Computed values

| crystal | symmetry | case | functional | remark | result |
|---|---|---|---|---|---|
| Fe2CuSn2 | Pmma | - | PBEsol+DMFT at 600 K with a fixed double counting, paramagnetic | - | DMFT-calculated electronic gap of the paramagnet 0.0 eV; ratio of the DMFT effective mass to the band mass 3.07; Sommerfeld parameter γ per f.u. in dynamical mean-field theory (DMFT) 35.8 mJ/(mol K²); max. local √⟨m_z²⟩ (DMFT) 2.17 μB; long-time local moment from DMFT 1.49 μB |
| Sr5Ti5O13 | P4/m | double counting: following, bands: r2scan, kelvin: 600 | r2SCAN+DMFT at 600 K, paramagnetic | - | DMFT-calculated electronic gap of the paramagnet 0.0 eV; long-time local moment from DMFT 0.51 μB; DMFT instantaneous local magnetic moment 1.384 μB |
| Zr2Fe3Ga | P63/mmc | - | r2SCAN+DMFT at 600 K with a fixed double counting, paramagnetic | - | DMFT-calculated electronic gap of the paramagnet 0.0 eV; long-time local moment from DMFT 1.07 μB |
| Bi2NiO6 | P42/mnm | double counting: following, bands: r2scan, kelvin: 600 | r2SCAN+DMFT at 600 K, paramagnetic | - | DMFT-calculated electronic gap of the paramagnet 0.0 eV; largest long-time local moment (z component, paramagnetic DMFT) 1.80 μB; max. local √⟨m_z²⟩ (DMFT) 1.86 μB |
| Sc6MgNi2 | Immm | - | PBEsol+DMFT at 600 K with a fixed double counting, paramagnetic | - | DMFT-calculated electronic gap of the paramagnet 0.0 eV; ratio of the DMFT effective mass to the band mass 1.02; Sommerfeld parameter γ per f.u. in dynamical mean-field theory (DMFT) 28.7 mJ/(mol K²); max. local √⟨m_z²⟩ (DMFT) 1.00 μB; largest long-time local moment (z component, paramagnetic DMFT) 0.03 μB |
| Ti2GaC MAX phase | P63/mmc | - | r2SCAN+DMFT at 600 K with a fixed double counting, paramagnetic | - | DMFT-calculated electronic gap of the paramagnet 0.0 eV; ratio of the DMFT effective mass to the band mass 1.12; Sommerfeld parameter γ per f.u. in dynamical mean-field theory (DMFT) 3.0 mJ/(mol K²); DMFT instantaneous local magnetic moment 1.53 μB; long-time local moment from DMFT 0.06 μB |
| YCoSn | Pnma | double counting: fixed, bands: pbesol, kelvin: 1200 | PBEsol+DMFT at 1200 K with a fixed double counting, paramagnetic | - | DMFT-calculated electronic gap of the paramagnet 0.0 eV; ratio of the DMFT effective mass to the band mass 1.54; Sommerfeld parameter γ per f.u. in dynamical mean-field theory (DMFT) 10.0 mJ/(mol K²); largest long-time local moment (z component, paramagnetic DMFT) 0.75 μB; max. local √⟨m_z²⟩ (DMFT) 1.518 μB |
| Pr2Mn3CoGe4 | P-4m2 | - | PBEsol+DMFT at 600 K with a fixed double counting, paramagnetic | 4f levels left out; 4f moments left out | DMFT-calculated electronic gap of the paramagnet 0.0 eV; DMFT instantaneous local magnetic moment 3.55 μB; long-time local moment from DMFT 3.35 μB |